First-principles data

## TiNbAlC (space group P-3m1), (10-11) surface
r2SCAN meta-GGA results
surface energy: 2.33 J/m²

## Ga4CdAs4S (space group Cm), (001)-oriented surface
r2SCAN meta-GGA results
surface energy: 0.76 J/m²

## GaSbO3 (space group P21/c)
HSE06 hybrid DFT results
calculated band gap: 3.22 eV

## CoCuSr2N2 (space group P42/mnm)
r2SCAN meta-GGA results
volume: 17.1 Å³ per atom

## ZnCu2SiTe2S2 (space group P1)
r2SCAN+rVV10 results
density: 5.19 g/cm³
energy above competing phases: 48 meV/atom
cohesive energy: 3.64 eV/atom

## BiFe2O (space group I41/amd)
r2SCAN meta-GGA results
largest atomic moment: 2.88 μB
magnetisation: 0.00 T
size of the spin polarisation at Fermi level: 0.00 %
lead of parallel spins over the best other order: -88 meV per magnetic atom

## V2In2O7 (space group C2/m)
HSE06, on the structure from r2SCAN+U, of the electrons alone, at long wavelengths results
birefringence: 0.495
refractive index: 2.325

## Sr3Ga3TaSi2O14 (space group P321)
r2SCANh results
static permittivity: 13.1
experimental value: static permittivity = 11.8 (langasite type, single crystal, along a, 298 K)

## CdNa8 (space group I4/mmm), (411)-oriented surface
r2SCAN+rVV10 results
surface energy: 0.31 J/m²

## NdLiSb2 (space group P4/nmm)
r2SCAN meta-GGA results
shear modulus: 32 GPa
Young's modulus: 80 GPa

## Rh6Ti2B (space group Fm-3m)
r2SCAN meta-GGA results
resistivity at 300 K of a square wire 8 nm wide in r2SCAN, with any correction for spin-orbit coupling: 28.7 μΩ cm
Drude lifetime of the electrons at 300 K in r2SCAN, with any correction for spin-orbit coupling: 13.1 fs
phonon-limited resistivity at 77 K by Ziman's formula in r2SCAN, with any correction for spin-orbit coupling: 2.48 μΩ cm
plasma energy in r2SCAN, with any correction for spin-orbit coupling: 4.60 eV
rise of the phonon-limited resistivity with temperature at 300 K in r2SCAN, with any correction for spin-orbit coupling: 0.369 % per K
ratio of the highest to the lowest resistivity by direction in r2SCAN, with any correction for spin-orbit coupling: 1.00

## Al2CuAgS4 (space group I-4)
r2SCAN meta-GGA results
volume: 19.7 Å³ per atom

## CuLaBaTe3 (space group Pnma)
r2SCAN meta-GGA results
density: 5.88 g/cm³
energy above competing phases: -18 meV/atom
cohesive energy: 4.31 eV/atom

## Sc3Se (space group Cmcm)
r2SCAN meta-GGA results
density: 4.17 g/cm³
energy above competing phases: 25 meV/atom
cohesive energy: 4.55 eV/atom
states at Fermi level: 0.60 per eV per atom

## AlKTe2 (space group I4/mcm)
r2SCAN+rVV10 results
lattice thermal conductivity along a at 300 K by the Boltzmann equation in r2SCAN: 1.21 W/(m K)
lattice thermal conductivity along b at 300 K by the Boltzmann equation in r2SCAN: 1.21 W/(m K)
lattice thermal conductivity along c at 300 K by the Boltzmann equation in r2SCAN: 4.77 W/(m K)
free path beyond which half of the heat is carried at 300 K by the Boltzmann equation in r2SCAN: 13.7 nm
mean lattice thermal conductivity with one isotope of each element at 300 K by the Boltzmann equation in r2SCAN: 2.44 W/(m K)
share of the heat-carrying phonons' scattering that is by four-phonon collisions at 300 K by the Boltzmann equation in r2SCAN: 18.9 %

## In2SrS4 (space group Fddd)
r2SCANh results
remark: without LO-TO splitting
top optical phonon: 369 cm⁻¹

## ZnTi4N2 (space group Cmcm)
r2SCAN meta-GGA results
plasma energy in r2SCAN: 3.05 eV
resistivity at 300 K of a square wire 8 nm wide in r2SCAN: 28.1 μΩ cm
phonon-limited resistivity at 77 K by Ziman's formula in r2SCAN: 2.44 μΩ cm
Drude lifetime of the electrons at 300 K in r2SCAN: 17.6 fs
rise of the phonon-limited resistivity with temperature at 300 K in r2SCAN: 0.425 % per K
ratio of the highest to the lowest resistivity by direction in r2SCAN: 3.35

## BiSr4AsO (space group I4mm)
strained cells' levels (r2SCAN, without spin-orbit coupling) results
holes' deformation potential: 3.4 eV

## ZrGe2 (space group Cmcm), (001)-oriented surface
r2SCAN meta-GGA results
surface energy: 1.21 J/m²

## Ru2GeP (space group P21/m)
r2SCAN meta-GGA results
volume: 14.0 Å³ per atom

## AlRb6Sb3 (space group P21/m), (011)-oriented surface
r2SCAN+rVV10 results
surface energy: 0.33 J/m²

## austinite (CaZnAsO5H)
r2SCAN meta-GGA results
shear modulus: 48 GPa
Young's modulus: 122 GPa

## Ag3TeSe4 (space group Cmmm)
r2SCAN+rVV10 results
resistivity times mean free path: 16.1 10⁻¹⁶ Ω m²
resistivity times mean free path, along the best axis: 15.7 10⁻¹⁶ Ω m²
resistivity times mean free path, along the worst axis: 16.7 10⁻¹⁶ Ω m²
spin polarisation of the current, negative for the minority spin: 0.00 %

## CaY2O4 (space group Pnma), (001) surface
r2SCAN meta-GGA results
surface energy: 0.92 J/m²